r2SCAN meta-GGA predicts that Nb on a lattice site in lonsdaleite silicon (1 in 36) has a M_tot per cell of 1 μB and a largest local magnetic moment (spin contribution) of 0.630 μB.